(110) Heusler TmPd2Sn surface, 4.7 Å thick film; PBEsol; mean NN distance 2.727 angstrom; film thickness (nucleus to nucleus) 2.998 angstrom; smallest interatomic separation 2.705 angstrom
V2Sn (space group I4/mmm), (110) surface, 11.4 Å film; r2SCAN; mean NN distance 2.533 angstrom; film thickness (nucleus to nucleus) 9.969 angstrom; smallest interatomic separation 2.372 angstrom
Ti3Pd3Ge2Si (space group P-62m), (10-10) surface, 17.0 Å film; r2SCAN; mean NN distance 2.532 angstrom; film thickness (nucleus to nucleus) 15.54 angstrom; smallest interatomic separation 2.407 angstrom
NpRh2Ge2 (space group I4/mmm), (100) surface, 4.0 Å film; PBEsol; mean NN distance 2.519 angstrom; film thickness (nucleus to nucleus) 3.212 angstrom; smallest interatomic separation 2.463 angstrom
(11-20) Sc2InS surface (space group R-3m), 7.1 Å thick film; r2SCAN; mean NN distance 2.624 angstrom; film thickness (nucleus to nucleus) 5.808 angstrom; smallest interatomic separation 2.485 angstrom
(100) Cs2IrClBr5 surface (space group I4mm), 11.0 Å thick film; r2SCAN; mean NN distance 2.725 angstrom; film thickness (nucleus to nucleus) 10.92 angstrom; smallest interatomic separation 2.346 angstrom
NbMo2Se4Te2 (space group Cm), sheet, 2 layers; r2SCAN+D3(BJ); mean NN distance 2.585 angstrom; vertical height h between the lowest and highest atoms 10.44 angstrom; mean layer spacing 6.668 angstrom
Pt7Ag5 (space group C2/m), (001) surface, 20.6 Å film; r2SCAN; mean NN distance 2.776 angstrom; film thickness (nucleus to nucleus) 18.94 angstrom; smallest interatomic separation 2.713 angstrom